Computed values

1. wurtzite MnTe in P63mc, (11-20) surface, 4.4 Å film: DFT (r2SCAN) (remark: not the ground state; doubtful: it includes the strain energy of another functional's geometry) surface energy 0.3 J/m²
2. In2GaAs3 in R3, Sn substituting for In (site 2 of 2), 1 in 8: DFT (PBEsol) substitution energy 0.8 eV
3. In3NiRh2Y3 in P-62m: DFT (PBEsol) calculated band gap 0.0 eV
4. Pt2Cu, (0001) film, about 13 Å thick, with Ni for the outermost Pt: hybrid DFT (HSE06) (remark: doubtful) density of states within about 0.2 eV of the Fermi level 0.433 states/eV per atom
5. AlAs2In2P in P3m1, neutral In antisite on the As site (site 2 of 4), 48-atom cell: PBE0 calculated gap between filled and empty levels 0.000 eV
6. BMg2Pd2Pt4 in I4/mmm: DFT (PBEsol) density of states within about 0.2 eV of the Fermi level 0.509 states/eV per atom, shear modulus (Hill average) 64.52 GPa, Young's modulus (Hill average) 174.0 GPa, elastic constant C11 321.9 GPa, elastic constant C12 135.9 GPa, elastic constant C13 141.4 GPa
7. Au4BaSr in P6/mmm, neutral Sr antisite on the Ba site, 24-atom cell, from the pure elements: hybrid DFT (HSE06) (remark: doubtful: it includes the strain energy of another functional's geometry) formation energy 0.1 eV
8. C5Ta3W2 in Immm, (001) surface plane, 15.5 Å film: hybrid DFT (HSE06) density of states within about 0.2 eV of the Fermi level 0.298 states/eV per atom
9. AlLa2Pd6 in R-3m, (0001) surface plane, 5.8 Å film: PBEsol+DMFT largest lasting moment of a d shell in the paramagnet 0.011 μB, largest instantaneous moment of a d shell 0.671 μB, mass enhancement of the quasiparticles 1.009
10. HfZrS4 in C2/c, sheet, 2 layers: r2SCAN+D3(BJ) electron affinity 5.2 eV
11. InSe2V in P-6m2, Cd atom occupying an In lattice site, 1 in 9: r2SCAN+SOC density of states within about 0.4 eV of the Fermi level 0.547 states/eV per atom
12. InMg2O6V in R3, Ti atom occupying a vanadium lattice site, 1 in 4: hybrid DFT (HSE06) calculated widest gap near the Fermi level 3.250 eV, calculated gap between filled and empty levels 0.000 eV
13. Ca3MgO4 in Pmmm, Au atom occupying a Mg lattice site, 1 in 4: DFT (r2SCAN) net spin moment of the cell 1 μB, largest spin moment on one atom 0.472 μB
14. AlSc3Zn8 in R3m, Si atom occupying an Al lattice site, 1 in 4: PET-MAD-S 1.6 (machine-learned potential) substitution energy 0.7 eV
15. CaCdI4 in C2/m, isolated sheet, 1 layer: HSE06+D3 electron affinity 3.7 eV
16. Cd2S3Zn in Cm, As atom occupying a S lattice site (site 5 of 6), 1 in 18: r2SCAN+D3(BJ) net spin moment of the cell 1 μB, largest spin moment on one atom 0.319 μB
17. Co4Ge3SiV4 in P-43m: DFT (PBEsol) mean electron effective mass 0.38 electron masses
18. TaNi14Zn in P4/mmm: PBEsol+DMFT largest lasting moment of a d shell in the paramagnet 0.332 μB, largest instantaneous moment of a d shell 1.046 μB
19. In3S4 in I4_1/amd, Al atom occupying an In lattice site (4-fold site), 1 in 12: DFT-LDA (remark: doubtful: it includes the strain energy of another functional's geometry) substitution energy -1.0 eV
20. Ca2GeO4 in Fddd: evGW0@r2SCAN calculated widest gap near the Fermi level 6.094 eV, calculated gap between filled and empty levels 6.094 eV
21. In2LiSr3 in P2/m: MVS density of states within about 0.4 eV of the Fermi level 0.646 states/eV per atom
22. La2Rh, slab model of the (11-20) surface, about 8 Å thick: optB88-vdW work function 2.5 eV
23. half-Heusler LiZnAs in F-43m, (110) surface, 8.3 Å film: hybrid DFT (HSE06) calculated band gap 1.7 eV [measured: bulk LiZnAs (F-43m): band gap 1.51 eV]
24. Mo7Nb in R-3m, neutral Nb monovacancy, 32-atom cell, Mo-rich: PET-MAD-S 1.6 (machine-learned potential) formation energy 2.8 eV
25. hexagonal diuranium trinitride: hybrid DFT (HSE06) net magnetic moment 0.6 μB per atom
26. Ag2CaGeSn in Cmcm: LAK (remark: doubtful: it includes the strain energy of another functional's geometry) formation energy -0.1 eV per atom
27. Hf3Mo2N6Nb in R3, neutral N monovacancy (site 1 of 2), 48-atom cell: DFT (r2SCAN) density of states within about 0.4 eV of the Fermi level 0.301 states/eV per atom
28. Au2BaGa2 in I4/mmm, (100) surface plane, 4.5 Å film: DFT (PBEsol) calculated band gap 0.0 eV
29. TiAl2 in I41/amd, Ag substituting for Ti, 1 in 8: optB88-vdW (remark: doubtful: it includes the strain energy of another functional's geometry) substitution energy 1.7 eV
30. AgCuSr, slab model of the (11-20) surface, about 11 Å thick, with Cd for the outermost Ag: hybrid DFT (HSE06) (remark: doubtful) density of states within about 0.2 eV of the Fermi level 0.397 states/eV per atom
31. Ag4AlAu in Cmmm: r2SCAN+SOC volume 17 Å³ per atom
32. CuInO3 in R3m, (11-20) surface, 6.8 Å film: hybrid DFT (HSE06) (remark: doubtful: it includes the strain energy of another functional's geometry) surface energy 0.9 J/m²